Simulation summary

* cesium calcium magnesium antimonide Cs2CaMgSb2 [P-4m2]: HSE06 theoretical minimum direct band gap 1.842 eV
* InGaBP3 [P63mc]: HSE12 theoretical minimum direct band gap 0.935 eV
* Al6P3AsSb2 [P3m1], +1% strain along [0001], no Poisson relaxation: r2SCAN theoretical minimum direct band gap 0.548 eV
* cadmium monoxide [R3m], +2% strain along [0001], no Poisson relaxation: rSCAN (remark: doubtful: the gap is so narrow that the bands may be crossed or inverted) theoretical minimum direct band gap 0.090 eV; vs experiment: unstrained CdO (Fm-3m): smallest direct gap = 2.3 eV (approximate)